Simulation summary

Formula; Space group; Case; Functional; Remark; Result
BeZnSi₂As₄; I-4; -; DFT-PBEsol; doubtful; "mean clamped-ion dielectric constant 11.93; direction-averaged n(0) 3.454"
Ga₃AlAs₂Sb₂; R3m; ε_[1-100] = +2%, uniaxial; DFT-PBEsol; -; "a-axis length 4.234 Å; cell length c 40.71 Å; ρ 5.029 g/cc; ⟨dNN⟩ 2.522 Å; shortest Ga–neighbor distance in the first coordination shell 2.461 Å; maximum first-shell Ga–neighbour separation r_max 2.652 Å"